Computed values

SrCa2Au3 (P4/mmm), (101) surface, 6.9 Å film; WC; work function 2.41 eV